Computed values

uncovered monoclinic HfO2 (-111), etch step *HfF + HF(g) → *HfF-F + H (on 1 O), where F is shared with Hf (HF splitting its H-F bond; once the site has reacted with 1 HF), 1.31 nm² slab cell / RPBE//r²SCAN+rVV10 (remark: not checked against measurements) / adsorption energy before reaction (negative if bound) -0.65 eV / ΔE_rxn (separated reactants → product) -0.73 eV
aluminium nitride, Ge_Al–Li_Al center, charge 0, spin 1/2, about Cs symmetry, nucleus: Ge with 4 N at 1.82 to 1.89 Å, part of the defect, 4.93 Å from the atom with the most spin / r²SCAN on HSE06 geometries (remark: the isotropic part lacks core polarization) / isotropic hyperfine coupling A_iso of the ⁷³Ge nucleus -0.13 MHz / anisotropic ⁷³Ge hyperfine coupling constant b (A∥ = a + 2b) -0.12 MHz
perovskite CaTiO3 with 1 La for Ca and 1 Na for Ca in 8 formula units, lowest arrangement found, stress-free, space group Pm, pseudocubic axes a ≤ b ≤ c / LDA (remark: not checked against measurements) / cell parameter a 3.776 Å / unit cell parameter b 3.783 Å / c-axis length 3.784 Å / V/Z 54.04 Å³
bulk Si (Fd-3m) containing Mg_Si defects at a site fraction of 1.56% (7.7×10²⁰ cm⁻³), neutral dopants in a periodic supercell, undoped r2SCAN lattice parameters, without SOC / LAK on r²SCAN geometries (remark: not checked against measurements; its carriers are neither clearly free nor bound; the valence band edge is ill-defined) / calculated centre of gravity of the minority-spin impurity band in the band gap above the top of the valence band 0.40 eV / calculated bottom of the in-gap minority-spin impurity band, measured from the valence band maximum 0.28 eV / calculated E_top − E_VBM of the minority-spin in-gap impurity band 0.56 eV / occupancy of the minority-spin in-gap impurity band 5 % / Mg-projected weight of the in-gap impurity band (minority spin) 6 % / percentage of the dopant-induced minority-spin band in the gap residing on the atoms next to magnesium 38 %